## tetragonal (P42/nmc) ZrO2 with Zn on 3.12% of the cation sites and Mo on 3.12% of the cation sites, stress-free, one quasi-random Zr30ZnMoO64 cell
HSE06 results
remark: not checked against measurements
minimum pseudocubic lattice parameter: 5.075 angstrom
intermediate edge length of the pseudocubic cell: 5.076 angstrom
longest edge of the pseudocubic cell: 5.210 angstrom

## Si-N hydrolysis in Si(NH₂)₃-NH₂ (SiN cluster model, aqueous, ethylenediamine-assisted), 3 additional explicit H₂O, etchant at 1 mol L⁻¹, associative reaction path
ωB97M-V/SMD//B3LYP-D4 results
remark: this method missed its lab check
ΔE_elec of the reactant complex vs. separated reactants: -48.4 kJ/mol
ΔE_elec of TS1 (Si–O formation, H transfer) vs. separated reactants: -9.6 kJ/mol
electronic energy of adduct IM1 with respect to the separated reactants: -16.7 kJ/mol
E_el(TS2, H transfer) − E_el(separated reactants): -9.4 kJ/mol
electronic energy of the second intermediate (adduct) relative to the isolated reactants: -63.7 kJ/mol
electronic energy ΔE of the third TS (rupture of the Si–N bond) measured from the isolated reactants: -54.9 kJ/mol

## clean (111) surface of copper, reaction Hf(NO3)4 → HfN4O12* (with its ring open) at a full inhibitor layer of aniline (bound by aniline → C6H6N* + ½ H2; 5.4 per nm²), 1.48 nm² periodic slab model
r2SCAN+rVV10 results
remark: a surface atom is drawn up, over an unknown barrier; an unconfirmed saddle; its electronic state is in doubt
Bader partial charge on the reacting Cu atom in the transition-state structure: 0.72 e
Bader partial charge on the reacting N atom in the transition-state structure: 0.69 e
Bader partial charge on the reacting O atom in the transition-state structure: -0.86 e

## Sn₂Lu [Cmcm], DFT-r2SCAN optimised structure, c_0 < a_0 < b_0
HSE06 results
v_F (Fermi-surface average): 10.0 ×10⁵ m/s

## underdense amorphous InGaZnO₄ of density 5.53 g/cm³, O atom (neighbours Ga at 1.81 Å (which has 4 O), Zn at 1.92 Å (4 O), In at 2.17 Å (4 O); 3.32 Å from the defect) at an O vacancy (charge 0; the missing O was bonded to 2 In and 1 Ga; nearest metals In at 1.5 Å, Ga at 1.7 Å, In at 2.5 Å, Zn at 3.2 Å and In at 3.5 Å)
HSE06 on r2SCAN geometries results
remark: such values missed their lab check; a learned potential made the glass
¹⁷O quadrupole coupling C_Q (eQV_zz/h): 4.39 MHz
asymmetry parameter of the nuclear quadrupole interaction: 0.82

## HCl* on Co/Si-terminated CoSi₂(110)
rev-vdW-DF2 results
remark: this method missed its lab check on binding energies
harmonic free energy of adsorption at 10 Pa and 200 °C: 0.71 eV
harmonic free energy of adsorption at 10 Pa and 300 °C: 0.90 eV
harmonic free energy of adsorption at 10 Pa and 400 °C: 1.09 eV

## a shorted capacitor of wurtzite Al0.67Sc0.33N (0001) between Pt(111) electrodes, 8 cation planes thick, ordered alloy with zigzag chains of the rarer cation, fcc Pt strained to fit the film, abrupt single-domain model, with 1/3 H added for each outermost cation at its top interface, polarized toward the top interface
RPBE on r2SCAN+rVV10 geometries results
remark: not checked against measurements
change in the top electron barrier on going from the stoichiometric to the off-stoichiometric interface: -0.07 eV

## gas-phase dissociative electron attachment e⁻ + YCl2(OEt) → YCl2 + OEt⁻
B2GP-PLYP-D3(BJ)//ωB97X-D3(BJ) results
remark: not checked against measurements
thermodynamic energy threshold E_thr at 0 K: 3.44 eV

## Yb substituting for Ga at the 180° domain wall on (10-10) in wurtzite GaN, zigzag inversion domain boundary (IDB*), charge state q = 0, one defect per 99 Å² of wall, planar wall motion
r2SCAN+rVV10 results
remark: not checked against measurements
E_a for the wall step through the defect, easier direction: 3.355 eV
barrier to the wall stepping through the defect in the less favorable direction: 3.532 eV
E_a for domain-wall motion past the defect (overall, easy direction): 3.552 eV
overall DW propagation barrier across the defect site (harder direction): 3.571 eV
ΔE‡ for motion of the undefected domain wall, same area of wall: 3.439 eV

## otherwise H-terminated Si(001)-2×1, band of the symmetric Si-B stretch of BH2 bonded to two Si (mixed with the motion of the slab's own bonds; one mode per cell) at the reacting site after the step B2H6(g) → BH3* + BH3(g) (at the two atoms of one dimer (bare Si and bare Si)), slab model with a cell area of 2.4 nm²
PBEsol results
remark: the product may have lower forms
harmonic frequency ω: 586 cm^-1

## pair of neutral Ar and Fe atoms in vacuum, state: lowest found, energy reference: free atoms
scalar-relativistic MP2 results
remark: not checked against measurements
interaction energy at a separation of 2.4 Å: 0.782 eV
interaction energy at a separation of 2.6 Å: 0.473 eV
interaction energy at a separation of 2.8 Å: 0.284 eV
interaction energy at a separation of 3 Å: 0.159 eV

## pair of neutral Na and Mo atoms in vacuum, putative electronic ground state
scalar-relativistic r2SCAN results
gap from the lowest to the next electron configuration found with the atoms 1.3 Å apart: 0.33 eV
gap from the lowest to the next electron configuration found with the atoms 1.4 Å apart: 0.12 eV
gap from the lowest to the next electron configuration found with the atoms 1.5 Å apart: 0.06 eV
gap from the lowest to the next electron configuration found with the atoms 1.6 Å apart: 0.38 eV
gap from the lowest to the next electron configuration found with the atoms 1.8 Å apart: 0.94 eV
gap from the lowest to the next electron configuration found with the atoms 2 Å apart: 0.81 eV

## reaction Sc(CH3NC(CH3)NCH2)(Me-amd)* → Sc(Me-amd)* + CH3NC(CH3)NCH2* on Sc/Si-terminated ScSi(010) (axes c < a < b), Me-amd: N,N'-dimethylacetamidinate
rev-vdW-DF2 results
remark: this method puts whole depositions too far uphill; the program warned about an electronic state
energy of reaction with all species adsorbed separately: 1.68 eV

## reaction Ru(EtCp)2(g) + SiCl4(g) + H2(g) → RuSi(s) + 2 cyclo[C(CHCH3)CHCHCHCH](g) + 4 HCl(g)
ωB97M-V with measured sublimation enthalpies and rev-vdW-DF2's formation energy of the solid results
remark: this method missed its lab check
298 K reaction enthalpy: 4.39 eV

## amorphous ternary oxide containing indium and zinc in a mole ratio of 1 to 3, O atom (of a hydroxyl; neighbours Zn at 2.02 Å (which has 4 O), In at 2.23 Å (6 O), In at 2.50 Å (6 O); H at 0.993 Å; 0.99 Å from the defect) at interstitial H (charge +1; as a hydroxyl; nearest metals Zn at 2.1 Å, Zn at 2.4 Å, In at 2.6 Å, In at 2.7 Å and Zn at 2.7 Å)
HSE06 on r2SCAN geometries results
remark: such values missed their lab check; a learned potential made the glass; includes a lasting rearrangement of the glass
¹⁷O quadrupole coupling C_Q (eQV_zz/h): -3.86 MHz
asymmetry parameter of the nuclear quadrupole interaction: 0.71

## hcp Ru(0001) / 7 atomic planes of bcc Mo(110) / hcp Ru(0001) junction, stacking sequence from the bottom, 15:14:15 surface-cell match, coherency strain at most 1.8%, relative azimuthal rotation of close-packed rows between neighbours 11° then 11°
PBEsol + Landauer transport results
remark: the same calculation in r2SCAN missed its lab check on sharp joins of pure metals; an idealized interface
RA: 1.44 fΩ m²
average probability of electron reflection: 70.4 %
areal Landauer conductance: 0.4903 ×10¹⁵ S/m²